Calculated properties

According to r2SCAN meta-GGA, Cr3Si-type PtNb3 (remark: without LO-TO splitting) has a highest-frequency Γ mode without LO–TO splitting of 260 cm-1.